1. Cd₅HgS₄Te₂ (P3m1, no. 156): DFT (PBEsol) (remark: without LO-TO splitting) highest optical phonon frequency at Γ 284 cm⁻¹
2. Na₂PtS₂ (sodium platinum sulfide) (Immm, no. 71): PET-OMAD-S+D3(BJ) (machine-learned potential) (remark: without LO-TO splitting) highest optical phonon frequency at Γ 366 cm⁻¹
3. intermetallic Sc₅Ag₄Cd (P4/mmm, no. 123): MACE-MPA-0 (machine-learned potential) (remark: without LO-TO splitting) highest optical phonon frequency at Γ 178 cm⁻¹
4. BaSrPt2Ga3 (Cm): PET-OMat-S (machine-learned potential) (remark: without LO-TO splitting) highest optical phonon frequency at Γ 200 cm⁻¹
5. intermetallic Co₄PdCu (P6̄, no. 174): DFT (r2SCAN) (remark: without LO-TO splitting) highest optical phonon frequency at Γ 275 cm⁻¹
6. Pd3Ag6Sn2Bi (P3m1): PET-OMat-S (machine-learned potential) (remark: without LO-TO splitting) highest optical phonon frequency at Γ 168 cm⁻¹
7. B2 AlIr, at p = 16 GPa: DFT (PBEsol) (remark: without LO-TO splitting) highest optical phonon frequency at Γ 332 cm⁻¹
8. YAgCuGa (F-43m): DFT (r2SCAN) (remark: without LO-TO splitting) highest optical phonon frequency at Γ 188 cm⁻¹